DFT results

CCSD(T)//PBE0-D3(BJ) run on the gas-phase reaction RuHF2 → RuF + HF (remark: not checked against measurements; the saddle lies below the separated products) finished: enthalpy of activation at 298 K (one step) = 146.5 kJ/mol
ωB97M-V//PBE0-D3(BJ) run on gas-phase reaction V(OEt)4 → V(OH)(OEt)3 + C2H4 (remark: not checked against measurements) finished: enthalpy of activation at 298 K (one step) = 258.7 kJ/mol, ΔG‡ (298 K, 1 bar), one step = 258 kJ/mol, ΔG‡ (500 K, 1 bar), one step = 257 kJ/mol, ΔG‡ (700 K, 1 bar), one step = 256 kJ/mol
ωB97M(2)//PBE0-D3(BJ) run on the gas-phase reaction CH3CH(CH3)CHC(CH3)CH3 → Hdmpd + H2, Hdmpd: 2,4-dimethyl-1,3-pentadiene (remark: the same calculation in ωB97M-V missed its lab check on main-group barriers) finished: activation enthalpy at 298 K (one step) = 276.7 kJ/mol
ωB97M-V//PBE0-D3(BJ) run on gas-phase reaction GaMe3 + NH3 → GaMe2(NH2) + CH4 (remark: not checked against measurements; the barrier from the reactants' complex may be much higher) finished: ΔH^‡ at 298 K for one step, referenced to isolated reactants = 71.9 kJ/mol, single-step activation free energy from separated reactants at 298 K and 1 bar = 117 kJ/mol, single-step activation free energy from separated reactants at 500 K and 1 bar = 147 kJ/mol, single-step activation free energy from separated reactants at 700 K and 1 bar = 176 kJ/mol
PBE0-D3(BJ) run on gas-phase reaction LaEt3 → LaHEt2 + C2H4 (remark: not checked against measurements; the saddle lies below the separated products) finished: enthalpy of activation at 298 K (one step) = 89.8 kJ/mol, one-step entropy change on activation at 298 K and 1 bar = 1 J/(mol K)
r2SCAN-D4//ωB97X-D3(BJ) run on gas-phase reaction CoCp(CO) + B(OH)(OSiH3)2 → CoH(OB(OSiH3)2)Cp(CO), second reactant: a molecular model of boron's hydroxyl; surface modeled: silica (remark: not checked against measurements) finished: transition-state enthalpy relative to the separated reactants at 298 K for the triplet pathway = 93.5 kJ/mol
ωB97M-V//PBE0-D3(BJ) run on gas-phase reaction Ti(OEt)4 + H2S → Ti(OEt)3(SH) + EtOH (remark: not checked against measurements; the saddle lies below the separated products; the barrier from the reactants' complex may be much higher) finished: ΔH^‡ at 298 K for one step, referenced to isolated reactants = 27.1 kJ/mol, single-step activation free energy from separated reactants at 298 K and 1 bar = 79 kJ/mol, single-step activation free energy from separated reactants at 500 K and 1 bar = 113 kJ/mol, single-step activation free energy from separated reactants at 700 K and 1 bar = 147 kJ/mol
r2SCAN-D4//ωB97X-D3(BJ) run on gas-phase reaction Al(CH3)2Cl + CH3OH → Al(CH3O)(CH3)Cl + CH4 (remark: the same calculation in ωB97M-V missed its lab check on activation energies) finished: enthalpy of the singlet transition state relative to the separated reactants at 298 K = -41.4 kJ/mol
PBE0-D3(BJ) run on gas-phase reaction RhCp(CO)2 + NH3 → Rh(NH2)(CO)2 + CpH (remark: not checked against measurements; the saddle lies below the separated products; the barrier from the reactants' complex may be much higher) finished: ΔH^‡ at 298 K for one step, referenced to isolated reactants = 119.5 kJ/mol, ΔS^‡ of the elementary step at 298 K and 1 bar, vs. separated reactants = -150 J/(mol K)
ωB97M-V//PBE0-D3(BJ) run on the gas-phase reaction TaO(NMe2)3 → Ta(O)H(NMe2)2 + MeN=CH2 (remark: not checked against measurements) finished: enthalpy of activation at 298 K (one step) = 193.5 kJ/mol, ΔG‡ (298 K, 1 bar), one step = 194 kJ/mol, ΔG‡ (500 K, 1 bar), one step = 194 kJ/mol, ΔG‡ (700 K, 1 bar), one step = 193 kJ/mol
PBE0-D3(BJ)//ωB97X-D3(BJ) run on gas-phase ligand-exchange reaction BCl3 + Al(C2H5)3 → BCl2CH2CH3 + Al(C2H5)2Cl (remark: not checked against measurements) finished: enthalpy of the singlet transition state relative to the separated reactants at 298 K = -9.3 kJ/mol
ωB97M(2)//PBE0-D3(BJ) run on gas-phase reaction HfCl3(StBu) → HfCl3(SH) + Me2C=CH2 (remark: not checked against measurements) finished: enthalpy of activation at 298 K (one step) = 170.9 kJ/mol
CCSD(T)//PBE0-D3(BJ) run on gas-phase reaction SiEt(NMe2)3 → SiH(NMe2)3 + C2H4 (remark: not checked against measurements) finished: enthalpy of activation at 298 K (one step) = 361.6 kJ/mol
r2SCAN-D4//ωB97X-D3(BJ) run on RuOF4 + HCl → Ru(OH)ClF4 (addition, gas phase) (remark: not checked against measurements; spin-contaminated) finished: transition-state enthalpy relative to the separated reactants at 298 K for the triplet pathway = 75.1 kJ/mol
PBE0-D3(BJ) run on gas-phase reaction Cr(hfac)3 + H2O → Cr(OH)(hfac)2 + Hhfac, hfac: hexafluoroacetylacetonato (remark: not checked against measurements; the saddle lies below the separated products; the barrier from the reactants' complex may be much higher) finished: ΔH^‡ at 298 K for one step, referenced to isolated reactants = 99.0 kJ/mol, ΔS^‡ of the elementary step at 298 K and 1 bar, vs. separated reactants = -136 J/(mol K)
ωB97M-V//ωB97X-D3(BJ) (ωB97X-V for some structures) run on WOCl4 + CH3OH → W(CH3O)(OH)Cl4 (addition, gas phase) (remark: not checked against measurements) finished: enthalpy of the singlet transition state relative to the separated reactants at 298 K = 65.7 kJ/mol
ωB97M-V//PBE0-D3(BJ) run on gas-phase reaction BiMe3 + H2O → BiMe2(OH) + CH4 (remark: not checked against measurements; the barrier from the reactants' complex may be much higher) finished: ΔH^‡ at 298 K for one step, referenced to isolated reactants = 152.7 kJ/mol, single-step activation free energy from separated reactants at 298 K and 1 bar = 195 kJ/mol, single-step activation free energy from separated reactants at 500 K and 1 bar = 223 kJ/mol, single-step activation free energy from separated reactants at 700 K and 1 bar = 251 kJ/mol
ωB97M-V//ωB97X-D3(BJ) run on vapor-phase conversion of PtCl2(CO) into PtH(CH3O)Cl2(CO) via CH3OH oxidative addition (remark: this method missed its lab check on activation energies) finished: enthalpy of the singlet transition state relative to the separated reactants at 298 K = 75.8 kJ/mol
PBE0-D3(BJ) run on gas-phase reaction TiCl3(NEtMe) → TiCl3(NHMe) + C2H4 (remark: not checked against measurements) finished: enthalpy of activation at 298 K (one step) = 292.6 kJ/mol, one-step entropy change on activation at 298 K and 1 bar = 7 J/(mol K)
ωB97M-V//ωB97X-D3(BJ) run on vapor-phase conversion of RhCl3 into RhHCl4 via HCl oxidative addition (remark: this method missed its lab check on activation energies; a ground state's spin is unsure) finished: transition-state enthalpy relative to the separated reactants at 298 K for the triplet pathway = 109.0 kJ/mol
ωB97M(2)//PBE0-D3(BJ) run on gas-phase reaction Pt(CH2CHCH2)2 → PtH(CH2CHCH2) + CH2CCH2 (remark: the same calculation in ωB97M-V missed its lab check on main-group barriers; the saddle lies below the separated products; a bond opens before this saddle, over an unknown barrier) finished: activation enthalpy at 298 K (one step) = 136.6 kJ/mol
PBE0-D3(BJ) run on gas-phase reaction Hf(NHiPr)(NMe2)3 → Hf(NH2)(NMe2)3 + propene (remark: not checked against measurements) finished: enthalpy of activation at 298 K (one step) = 277.4 kJ/mol, one-step entropy change on activation at 298 K and 1 bar = -2 J/(mol K)
r2SCAN-D4//PBE0-D3(BJ) run on gas-phase reaction V(NHMe)4 → VH(NHMe)3 + HN=CH2 (remark: not checked against measurements; the saddle lies below the separated products) finished: enthalpy of activation at 298 K (one step) = 191.5 kJ/mol
ωB97M-V//PBE0-D3(BJ) run on gas-phase reaction SiH2(NHtBu)2 → SiH2(NH2)(NHtBu) + Me2C=CH2 (remark: not checked against measurements) finished: enthalpy of activation at 298 K (one step) = 300.0 kJ/mol, ΔG‡ (298 K, 1 bar), one step = 301 kJ/mol, ΔG‡ (500 K, 1 bar), one step = 302 kJ/mol, ΔG‡ (700 K, 1 bar), one step = 303 kJ/mol